DFT results

Formula & Symmetry & System & Method & Electron effective mass [m₀] \\
\hline
orthorhombic Cs2Au2Br5Cl & Fmm2 & - & GGA-PBE & 0.26 \\
Sn3V2O8 & - & 2D sheet, in-plane strain: +3.6%, biaxial & revPBE & 1.32 \\
monoclinic Ge2SiN4 & Cc & +2.4% shear deformation between [100] and [010] & GGA-PBE & 0.29 \\
HfZrSn2Se8 & - & 2D sheet, in the HfZrSn2S8 lattice & r²SCAN & 0.49 \\